{"formula": "Ti3O2N2", "sg": "R-3m", "xc": "r2SCAN", "shear modulus [GPa]": 51, "Young's modulus [GPa]": 128}